According to PET-OMat-S (machine-learned potential), RuPSe (P21/c) (+2.25% biaxial strain in the (001) plane, other dimensions held) has an energy difference ΔE with respect to the unstrained lattice of 20.21 meV/atom and a mean biaxial stress (tension positive) of 8.093 GPa.